DFT results

We ran GGA-PBEsol on Mo₄NbW (P3̄m1) (remark: doubtful) and found that its electronic density of states near the Fermi level (within about 0.2 eV) is 0.522 states/eV per atom. When AuBa₂O₂F (R3̄m) is calculated with GGA-PBEsol, the minimum optical phonon frequency ω_min at the Γ point (imaginary modes negative) is 44.86 cm⁻¹, the one-third of the trace of the high-frequency dielectric tensor is 3.765, the zero-frequency electronic refractive index (directional average) is 1.940 and the signed birefringence (n_ε − n_ω) is -0.055.